{"formula": "zinc-blende Si0.5Ge0.5", "sg": "No. 216", "case": "B_Ge–V_Si pair, ordered alloy phase, net charge 0, trigonal (C3v) defect symmetry", "xc": "DFT (r2SCAN)", "remark": "may depend on the cell's size and k-points", "mean distance from B to 3 Si neighbours (for the defect's B) [Å]": 2.030, "net spin moment [μB]": 1}